Simulation summary

Crystal & Symmetry & System & Theory & Result & experimental value \\
\hline
cubic perovskite RbZnF3 & Pm-3m & - & r²SCAN & D_calc 4.98 g/cm^3; energy relative to the most stable decomposition products -20 meV per atom; atomisation energy per atom 3.79 eV atom⁻¹ & - \\
rhombohedral Mg4ZnS5 & R3m, no. 160 & - & HSE & computed Eg 3.9 eV & - \\
orthorhombic ZrSnO4 & Cmmm, no. 65 & - & perturbation theory (r2SCAN) & clamped-ion permittivity ε∞ used for AMSET transport calculations 4.3 & - \\
cubic Nd6TbSe8 & Fm-3m, no. 225 & - & r²SCAN & D_calc 6.54 g/cm^3; energy relative to the most stable decomposition products -4 meV per atom; electronic density of states at the Fermi level N(EF) 0.38 per eV per atom & - \\
CdO & Pm-3m & (310) surface & r²SCAN & specific surface energy 0.7 J m-2 & CdO (Fm-3m): mean surface energy = 0.5 J/m² (rough surface enthalpy from heat of dissolution of powder, heat of solution calorimetry) \\
sinoite (Si2ON2) & - & - & GGA-PBEsol & clamped-ion dielectric permittivity ε(∞) 3.41; wavenumber of the lowest optical phonon at the Γ point 178 cm⁻¹; maximum zone-center phonon frequency with LO-TO splitting 1197 cm⁻¹; mean infrared-active phonon frequency 563 cm⁻¹ & - \\
tetragonal MnFeGa2 & I4/mmm, no. 139 & - & r²SCAN & largest site-resolved magnetic moment 3.43 Bohr magnetons; saturation magnetisation μ_0M_s 0.00 T; magnitude of the spin polarization at the Fermi level 0.00 %; energy by which FM order is favored over the best competing order -38 meV per magnetic atom & - \\
spinel CdRh2O4 & - & (100) face & r²SCAN & specific surface energy 1.7 J m-2 & - \\
tetragonal TaMn3Ni12 & P4/mmm, no. 123 & - & r2SCAN+DMFT at 600 K with a fixed double counting & resistivity change with the assumed scattering rate scaled by 0.1 15 %; thermoelectric power factor S²σ of the paramagnetic phase at 600 K from DMFT 5.6 μW/(cm K²); electronic thermal conductivity κe in the paramagnetic state at 600 K from DMFT 12.2 W/m-K & - \\
orthorhombic LiCaNi2Ge2 & Pmn2_1, no. 31 & - & r²SCAN & compression modulus 85 GPa & - \\
AgCuMgSiTe4 & I-4 & - & HSE06+D3 & cell volume per atom 28 Å3/atom & - \\
AgCuHgGeTe4 & I-4 & - & r²SCAN & r2SCAN electron-phonon coupling constant λ at a doping of 0.1 holes per atom 0.32; logarithmic average phonon frequency ω_log at 0.1 holes per atom in r2SCAN 7.0 meV; superconducting Tc from an anisotropic r2SCAN calculation at a hole concentration of 0.1 per atom 0.0 K; superconducting critical temperature Tc at a hole concentration of 0.1 per atom in r2SCAN 0.0 K & - \\
tetragonal Zr2CoGa8 & P4/mmm, no. 123 & - & r²SCAN & formation energy -0.4 eV atom⁻¹ & - \\
tetragonal Li2CaGeO4 & I-42m, no. 121 & temperature: 300, mass of: Ca, mass: 137.3 & Boltzmann equation in the hybrid HSE06, with Ca's mass set to 137.3 & average κL at 300 K (HSE06 BTE, one element's mass modified) 4.75 W/m-K; maximum directional κ_lat at T = 300 K from the phonon BTE with HSE06 force constants and an artificial mass for one element 5.19 W/m-K; smallest eigenvalue of κ_lat (HSE06, phonon BTE, T = 300 K, one element's mass altered) 3.86 W/m-K; lattice thermal conductivity anisotropy ratio κ_max/κ_min at 300 K (BTE, HSE06, one element's mass changed) 1.34; directionally averaged lattice thermal conductivity of the isotopically pure crystal at 300 K from the Boltzmann transport equation using HSE06, with an altered atomic mass for one element 4.85 W/m-K; average fractional linewidth Γ/ω at T = 300 K from the HSE06 phonon BTE with a fictitious mass for one atomic species 2.94 % & - \\
rhombohedral PrAgAl2 & R-3m, no. 166 & (11-20) face & r²SCAN & specific surface energy 1.2 J m-2 & - \\
ZrTi2N & Cmmm & - & r²SCAN & root-mean-square Fermi speed ⟨v_F²⟩^(1/2) 4.49 10⁵ m/s; a-axis plasma frequency 2.71 eV; b-axis plasma frequency 3.66 eV; intraband plasma frequency for c-axis polarisation 4.14 eV & - \\
rhombohedral Bi2Se2S & R-3m, no. 166 & - & HSE06+D3 & computed smallest direct band-gap energy Eg,dir 0.55 eV; D_calc 7.67 g/cm^3; energy relative to the most stable decomposition products 1 meV per atom & - \\
tetragonal Sc7In3N2 & I4/mmm, no. 139 & temperature: 300, mass of: In, mass: 45.0 & Boltzmann equation in the hybrid HSE06, with In's mass set to 45 & average fractional linewidth Γ/ω at T = 300 K from the HSE06 phonon BTE with a fictitious mass for one atomic species 0.62 %; proportion of lattice thermal conductivity due to interband phonon tunnelling at 300 K (Boltzmann transport, HSE06, modified mass for one element) 1.26 %; four-phonon scattering fraction for heat-carrying phonons at 300 K (BTE, HSE06, one element's mass changed) 9.2 %; median mean free path for heat conduction at 300 K from the phonon Boltzmann equation with HSE06 and a modified mass for one element 34.8 nm & - \\
orthorhombic La2ThSe5 & Pnma, no. 62 & (110) face & r²SCAN & specific surface energy 0.6 J m-2 & - \\
zinc-blende ZnS & - & - & Boltzmann equation in r2SCAN+rVV10 & relative coherence contribution to the lattice thermal conductivity at 300 K (BTE, r2SCAN) 1.00 %; κph anisotropy ratio (max/min, 300 K, r2SCAN-BTE) 1.00; lattice thermal conductivity along the least conductive direction at 300 K (BTE, r2SCAN) 38.64 W/m-K; mean phonon Γ/ω at 300 K (r2SCAN BTE) 1.50 %; average lattice thermal conductivity at 300 K (r2SCAN+rVV10) 38.6 W/m-K & thermal conductivity = 27 W/(m K) (cubic, single crystal, undoped) \\
Al2Si4O10(O2) & P-1 & - & HSE & computed Eg 5.7 eV & - \\
trigonal LiPdBi2 & P-3m1, no. 164 & - & r²SCAN & cell volume per atom 23 Å3/atom & - \\
tetragonal FeCo3Al2 & P4/mmm, no. 123 & - & revTPSS & computed Eg 0.0 eV & - \\
orthorhombic Li4Ba3Bi4 & Immm, no. 71 & - & r²SCAN & total magnetic moment per atom 0.0 μB per atom & - \\
In2V2O7 & C2/m & - & Meep, on r2SCAN+U with the gap of HSE06 & wire-grid polarizer extinction ratio at 365 nm 10.7 dB; transmission of the wire grid at 365 nm 63 % & - \\
NaMo3Se3 & P63/m & - & Boltzmann equation in r2SCAN+rVV10 & relative coherence contribution to the lattice thermal conductivity at 300 K (BTE, r2SCAN) 2.84 %; mean phonon Γ/ω at 300 K (r2SCAN BTE) 2.60 % & - \\
delafossite YCuO2 & R-3m, no. 166 & - & r²SCAN & ε∞ (r2SCAN) 4.63 & - \\
cubic Ni2Zn3Si & Fd-3m, no. 227 & - & G0W0 from r2SCAN & τe at 2 eV (G₀W₀) 14.4 fs; G0W0 electron inelastic mean free path at 2 eV 9.8 nm; G0W0 electron inelastic mean free path at 5 eV 2.5 nm; τh at 2 eV (G₀W₀) 8.0 fs; inelastic mean free path (IMFP) of 2 eV holes from G₀W₀ 0.63 nm & - \\
zinc-blende BeS & F-43m & - & PBEsol, with HSE06's band energies & ambipolar mobility μa 226 cm² V⁻¹ s⁻¹ & - \\
monoclinic Ag2HgGeSeS3 & Cm, no. 8 & - & r²SCAN & ε∞ (r2SCAN) 8.32 & - \\
hexagonal DyFe4Be & P6/mmm, no. 191 & (10-12) face & r²SCAN & specific surface energy 2.1 J m-2 & - \\
CdAl4As4Se & R3m & - & HSE & cell volume per atom 24 Å3/atom & - \\